Compound	Space group	Case	Functional	Remark	Result
AlN	P6_3mc	primary N recoil, wurtzite structure, bonded to 4 Al, 192-atom cell at 0 K, kicked about 3° off the line of one of its bonds, away from that neighbour, 68° from pointing at a bonded neighbour, 106° from the c axis, on a line that passes 1.4 Å from the N atom 4.1 Å ahead, one trajectory after a recoil of 22.6 eV	r2SCAN molecular dynamics	-	potential energy relative to the perfect crystal at 2.55 fs 1.41 eV; potential energy relative to the perfect crystal at 3.83 fs 2.60 eV; potential energy relative to the perfect crystal at 5.14 fs 3.89 eV; potential energy relative to the perfect crystal at 7.88 fs 6.90 eV; potential energy relative to the perfect crystal at 11.63 fs 11.02 eV; potential energy relative to the perfect crystal at 17.96 fs 13.23 eV
HfO2	-	recoiling O atom, monoclinic baddeleyite structure, axes a < b < c, β = 99°, bonded to 3 Hf, 192-atom cell at 0 K, kicked along [0.79 -1 0.68], 33° from pointing at a bonded neighbour, on a line that passes 1.0 Å from the O atom 2.6 Å ahead, one trajectory after a recoil of 29.7 eV	RPBE on r2SCAN geometries	not checked against measurements	maximum potential energy along the trajectory relative to the perfect crystal 20.37 eV
SiC	F-43m	primary C recoil, bonded to 4 Si, 184-atom cell at 0 K, kicked along [0.17 -1 0.01], 48° from pointing at a bonded neighbour, on a line that passes 0.7 Å from the C atom 4.3 Å ahead, one trajectory after a recoil of 20.6 eV	PBEsol on r2SCAN geometries	not checked against measurements	maximum potential energy along the trajectory relative to the perfect crystal 16.57 eV
MgO	Fm-3m	primary Mg recoil, bonded to 6 O, 184-atom cell at 0 K, kicked about 3° off [100], 3° from pointing at a bonded neighbour, on a line that passes 0.1 Å from the O atom 2.1 Å ahead, one trajectory after a recoil of 117 eV	r2SCAN molecular dynamics	-	potential energy relative to the perfect crystal at 384.12 fs 24.66 eV